When Ga$_2$Te$_2$S in Imm2, No. 44 is calculated with r²SCAN+rVV10, the effective electron mass in the b direction is 0.21 m_e, the electron m* (∥ a) is 0.31 m_e and the m$_e$*[001] is 0.94 m_e.
When BeS in P-3m1, No. 164 is calculated with r²SCAN+rVV10, the m$_e$* (∥ ab) is 0.36 m_e and the m$_e$*[001] is 5.2 m_e.
When Tl$_3$Sc(AsO$_4$)$_2$ in P-3m1, No. 164 is calculated with r2SCAN, the m$_e$* (∥ ab) is 0.47 m_e and the m$_e$*[001] is 0.46 m_e.
We ran r²SCAN+rVV10 on CsNbOBr4 in C2 and found that its m$_e$*[001] is 1.8 m_e, its effective electron mass in the b direction is 5.2 m_e and its electron effective mass perpendicular to the bc plane is 13 m_e.
When Li$_2$Mn$_3$RhO$_8$ in C2/m, No. 12 is calculated with r²SCAN+U, the electron effective mass at 3° from the normal to the bc plane is 0.77 m_e, the effective electron mass in the b direction is 0.98 m_e and the effective mass of electrons at an angle of 3° to the crystallographic c axis is 1.0 m_e.
When LaSc$_3$Se$_6$ in P2$_1$/m, No. 11 is calculated with r2SCAN, the effective electron mass in the b direction is 0.48 m_e, the effective electron mass m*$_e$ (∥ [101]) is 1.1 m_e and the effective electron mass m*$_e$ (∥ [10−1]) is 1.9 m_e.
When CsRb$_2$K$_3$F$_6$ in C2/m, No. 12 is calculated with r2SCAN, the effective electron mass at 20° to the [10−1] direction is 0.53 m_e and the m$_e$* perpendicular to that axis is 0.49 m_e.
When U2S3I2 in C2/m is calculated with r²SCAN+rVV10, the effective electron mass in the b direction is 2.3 m_e, the effective electron mass at 3° to the a direction is 5.4 m_e and the m$_e$* (3° from c*) is 14 m_e.
We ran r²SCAN+rVV10 on AlSeCl in C2/m, No. 12 and found that its effective electron mass in the b direction is 0.16 m_e, its effective mass of electrons at an angle of 4° to the crystallographic c axis is 1.6 m_e and its electron effective mass at 4° from the normal to the bc plane is 24 m_e.
We ran r2SCAN on Ba2BiScTi2O9 in #65 and found that its electron m* (∥ a) is 0.41 m_e, its m$_e$*[001] is 0.84 m_e and its effective electron mass in the b direction is 3.8 m_e.
We ran r²SCAN+rVV10 on MgMoTeO$_6$ in P2$_1$2$_1$2, No. 18 and found that its electron m* (∥ a) is 0.98 m_e, its effective electron mass in the b direction is 1.5 m_e and its m$_e$*[001] is 25 m_e.
We ran r2SCAN on AcPdIrO6 in P-31c and found that its m$_e$* (∥ ab) is 9.3 m_e and its m$_e$*[001] is 33 m_e.
We ran r2SCAN on BaTeF$_6$ in C2/m, No. 12 and found that its electron effective mass at 2° from the normal to the bc plane is 1.9 m_e, its effective electron mass in the b direction is 2.2 m_e and its effective mass of electrons at an angle of 2° to the crystallographic c axis is 2.3 m_e.
When NaTl$_2$SbCl$_6$ in P2$_1$/c, No. 14 is calculated with r²SCAN+rVV10, the effective electron mass in the b direction is 0.75 m_e, the electron effective mass at 7° from the normal to the bc plane is 1.1 m_e and the effective mass of electrons at an angle of 7° to the crystallographic c axis is 1.5 m_e.
We ran r2SCAN on BaIn$_2$O$_4$ in P2$_1$/c, No. 14 and found that its effective electron mass in the b direction is 0.28 m_e, its effective electron mass at 12° to the a direction is 0.29 m_e and its m$_e$* (12° from c*) is 0.31 m_e.
When RbPCl4 in C2/m is calculated with r²SCAN+rVV10, the effective electron mass in the b direction is 0.93 m_e, the m$_e$* (9° from c*) is 2.1 m_e and the effective electron mass at 9° to the a direction is 9.5 m_e.
We ran r2SCAN on BaTiV$_2$O$_8$ in P-3m1, No. 164 and found that its m$_e$* (∥ ab) is 1.1 m_e and its m$_e$*[001] is 3.7 m_e.
When V(SH)S in P2$_1$/m, No. 11 is calculated with r²SCAN+rVV10, the electron m* (∥ a) is 1.8 m_e, the effective electron mass in the b direction is 7.2 m_e and the electron effective mass perpendicular to the ab plane is 38 m_e.
We ran r2SCAN on LiErSe$_2$ in R-3m, No. 166 and found that its m$_e$* (∥ ab) is 0.40 m_e and its m$_e$*[001] is 0.55 m_e.
We ran r²SCAN+U+rVV10 on RbTlV$_2$Cl$_8$ in R-3, No. 148 and found that its m$_e$* (∥ ab) is 14 m_e and its m$_e$*[001] is 16 m_e.
When BaPd$_2$F$_6$ in I4/mmm, No. 139 is calculated with r2SCAN, the m$_e$* (∥ ab) is 1.2 m_e.
We ran r2SCAN on DySnF$_7$ in P2$_1$, No. 4 and found that its effective electron mass at 5° to the [10−1] direction is 0.74 m_e, its effective electron mass in the b direction is 0.76 m_e and its effective electron mass at 13° to the [101] direction is 0.88 m_e.
We ran r²SCAN+rVV10 on C15H14BrN in Cc and found that its effective electron mass in the b direction is 18 m_e and its effective electron mass at 4° to the [101] direction is 19 m_e.
We ran r²SCAN+rVV10 on Tl$_3$PmSe$_3$ in P2$_1$/m, No. 11 and found that its effective electron mass in the b direction is 0.25 m_e, its m$_e$* (16° from c*) is 0.29 m_e and its effective electron mass at 16° to the a direction is 0.58 m_e.